Calculated properties

[MACE-MPA-0 (machine-learned potential)] TiW6 (space group R-3m, rhombohedral) (remark: without LO-TO splitting): ω_max(Γ) = 284 cm⁻¹
[r2SCAN] YPdZn4 (space group R3m) (remark: without LO-TO splitting): ω_max(Γ) = 268 cm⁻¹
[PBEsol] MgAl2Te4 (space group I422, tetragonal): density of states within about 0.2 eV of the Fermi energy = 0.084 states/eV per atom
[MACE-MPA-0 (machine-learned potential)] AuLaO2 (space group P2_1/m, monoclinic): maximum phonon frequency at Γ (simulation cell) = 589.4 cm⁻¹
[HSE06] Ra2SrHf2O7 (space group I4/mmm) (remark: doubtful: two programs disagree under PBEsol): lowest Γ-point phonon frequency excluding acoustic modes (imaginary reported as negative) = 12.80 cm⁻¹
[PET-OMat-S (machine-learned potential)] SrCu4P2 (space group R-3m, rhombohedral) (remark: without LO-TO splitting): ω_max(Γ) = 299 cm⁻¹
[PET-OMAD-S (machine-learned potential)] KLiMgTe2 (space group I-4m2, tetragonal) (remark: without LO-TO splitting): ω_max(Γ) = 322 cm⁻¹
[PBEsol] AlInNb2O8 (space group P2, monoclinic): electron band mass = 1.95 m0
[PBEsol+DMFT] PtNi3 (space group R-3m, rhombohedral), sheared by +4.5% between the [1-100] and [0001] axes: max. long-lived d moment (PM state) = 0.435 Bohr magnetons, largest instantaneous d-shell moment m_inst = 1.057 Bohr magnetons, quasiparticle mass enhancement 1/Z = 2.551
[LAK] Ca2AuCuP2 (space group P-6m2, hexagonal), (10-10) in-plane biaxial strain of +0.5%: theoretical band-gap energy = 0.00 eV
[PET-OMAD-S (machine-learned potential)] SrMgCu2Hg2 (space group P-3m1, trigonal): isotropic shear modulus μ (Hill approximation) = 21.77 GPa, modulus of elasticity (Hill average) = 57.89 GPa, C11 = 107.0 GPa, C12 = 63.93 GPa, C13 = 30.72 GPa, C33 = 70.16 GPa
[AM05] Mn2Al3 (space group I4/mmm, tetragonal): density of states within about 0.4 eV of the Fermi energy = 0.807 states/eV per atom, DOS spin polarization near EF = -66.64 %, largest atomic spin magnetic moment = 1.397 Bohr magnetons
[r2SCAN] Li2AcAlSe3S (space group Cm, monoclinic): lowest Γ-point phonon frequency excluding acoustic modes (imaginary reported as negative) = 76.07 cm⁻¹, average high-frequency dielectric constant = 5.423, directionally averaged long-wavelength refractive index = 2.329
[PBEsol] TiAuIn (space group F-43m, cubic), (001) in-plane biaxial strain of +3%: average volume per atom = 20.8 Å³/atom
[r2SCAN] ZrTiC2 (space group Pmmn): average volume per atom = 11.7 Å³/atom
[BLYP] Sc6Ga2N (space group Fm-3m, cubic) (remark: doubtful: it includes the strain energy of another functional's geometry): formation energy per atom = -0.80 eV/atom